DFT results

SrTl₄ (I4/m) by DFT-PBEsol → density ρ 10.28 g cm⁻³, total density of states (TDOS) at EF 0.42 per eV per atom
In₄Rb (I4/mmm) by r2SCAN+rVV10 → density ρ 5.99 g cm⁻³, decomposition energy ΔEd (compound minus competing phases) -40 meV atom⁻¹, E_coh per atom 2.52 eV atom⁻¹, total density of states (TDOS) at EF 0.26 per eV per atom
CsMgBr3 (Pm-3m) by r2SCAN+rVV10 → density ρ 4.31 g cm⁻³, decomposition energy ΔEd (compound minus competing phases) 29 meV atom⁻¹, E_coh per atom 3.29 eV atom⁻¹
B₂LuRh₃ (P6/mmm) by DFT-PBE → density ρ 10.69 g cm⁻³, decomposition energy ΔEd (compound minus competing phases) 5 meV atom⁻¹, E_coh per atom 6.34 eV atom⁻¹, total density of states (TDOS) at EF 0.37 per eV per atom
MoNbPb₂Se₄ (Pmm2) by rev-vdW-DF2 → density ρ 7.96 g cm⁻³, decomposition energy ΔEd (compound minus competing phases) 26 meV atom⁻¹, total density of states (TDOS) at EF 0.26 per eV per atom
F₆HfMg (R3̄) by r2SCAN+rVV10 → density ρ 4.86 g cm⁻³, decomposition energy ΔEd (compound minus competing phases) 12 meV atom⁻¹, E_coh per atom 5.74 eV atom⁻¹
Cl₆MnTl₂V (Fm3̄m) by r2SCAN+U+rVV10 → density ρ 4.93 g cm⁻³, decomposition energy ΔEd (compound minus competing phases) 26 meV atom⁻¹
MnP-type AsV (Pnma) by DFT-PBEsol → density ρ 7.11 g cm⁻³, total density of states (TDOS) at EF 0.46 per eV per atom; vs measured: density = 6.28 g/cm³
ordered LiBTe₀.₅Se₁.₅ (C2) by DFT (r2SCAN) → density ρ 4.35 g cm⁻³, decomposition energy ΔEd (compound minus competing phases) 102 meV atom⁻¹, E_coh per atom 3.73 eV atom⁻¹
arsenopyrite-type AsOsS by DFT (r2SCAN) → density ρ 10.03 g cm⁻³, decomposition energy ΔEd (compound minus competing phases) -50 meV atom⁻¹, E_coh per atom 5.09 eV atom⁻¹; vs measured: density = 10.03 g/cm³ (arsenopyrite type, 298 K, X-ray density)
farringtonite (Mg₃O₈P₂) by DFT (r2SCAN) → density ρ 2.76 g cm⁻³, decomposition energy ΔEd (compound minus competing phases) -52 meV atom⁻¹, E_coh per atom 5.52 eV atom⁻¹; vs measured: density = 2.76 g/cm³ (farringtonite, calculated from X-ray cell)
BiBrF2 (P21/m) by r2SCAN+rVV10 → density ρ 6.41 g cm⁻³, decomposition energy ΔEd (compound minus competing phases) 91 meV atom⁻¹, E_coh per atom 3.41 eV atom⁻¹